First-principles data

Formula & System & Theory & Remark & 0 K thermochemical threshold energy [eV] \\
\hline
the gas-phase dissociative ionization e⁻ + NC4H8 → C4H7N⁺ (SMILES C1=NCCC1) + H + 2 e⁻ & parent molecule: the neutral radical of the pyrrolidino ligand & ωB97M-V//ωB97X-D3(BJ) & not checked against measurements & 10.40 \\